Calculated properties

crystal & symmetry & system & method & remark & result \\
\hline
β-Ga2O3 & C2/m & vacancy of Ga, charge +1, spin 1, on the Ga site with 4 O at a mean 1.84 Å, about C1 symmetry, nucleus: O with 1 O at 1.31 Å and 1 Ga at 2.17 Å, 6.62 Å from the atom with the most spin & HSE06 & a lower, rearranged state exists; the state is in doubt & a_iso(¹⁷O) -26.0 MHz; ¹⁷O dipolar hyperfine coupling T (A∥ = a_iso + 2T) -50.2 MHz; eQV_zz/h at the ¹⁷O nucleus 15.9 MHz; asymmetry of the EFG tensor 0.80; atomic spin population (Voronoi partitioning) 0.581 electrons; site-projected net spin of s character (PAW sphere) 0.010 electrons \\
monoclinic ZrO2 & P21/c & Ni on Zr's site, charge 0, spin 1, about C1 symmetry, nucleus: O with 1 Ni at 1.86 Å and 2 Zr at 2.07 to 2.08 Å, 1.86 Å from the atom with the most spin & DD-PBE0 on HSE06 geometries & a lower, rearranged state exists & a_iso(¹⁷O) -2.79 MHz; ¹⁷O dipolar hyperfine coupling T (A∥ = a_iso + 2T) 3.48 MHz; eQV_zz/h at the ¹⁷O nucleus -6.19 MHz; atomic spin population (Voronoi partitioning) -0.041 electrons \\